{"formula": "cubic TiN", "sg": "Fm-3m", "case": "chlorine interstitial defect, preferred site, Cl from HCl with H2 evolution", "xc": "RPBE on rescaled r2SCAN geometries", "remark": "not checked against measurements; the small cell strains the interstitial, raising its energy", "energy of solution ΔE_sol (ZPE not included) [eV]": 9.11, "solution energy E_sol with r²SCAN ZPE [eV]": 9.13}
{"formula": "an extra Be atom in amorphous Si3N4", "case": "charge +2, Fermi level at mid-gap, mean over cells' lowest sites", "xc": "r2SCAN+rVV10 on r2SCAN geometries", "remark": "not checked against measurements; a learned potential made the glass; the guest binds to a flaw of the glass in some cells", "solution energy with bulk beryllium as the reference state [eV]": -0.27, "insertion energy relative to an isolated Be atom [eV]": -4.16}